the study of a defect (r²SCAN+rVV10, against HSE06's band edges) gives a silver-for-cadmium substitution (AgCd) in orthorhombic CdGa2P4Si [Pmn2_1] a defect formation energy at mid-gap under the most favorable growth conditions of 0.16 eV.
r²SCAN+U+rVV10 gives monoclinic Mo2O15W3 [P2_1/m] an average volume per atom of 12.2 Å^3/atom.
r²SCAN+rVV10 gives hexagonal Al3Br6Sb [P6_3] a density ρ of 3.42 g/cm3, an E_compound − E_competing phases of 54 meV atom⁻¹ and a cohesive energy of 3.28 eV atom⁻¹.
r2SCAN meta-GGA gives LaCu2Al10 [Fmmm] a net magnetic moment μ of 0.00 μB per atom.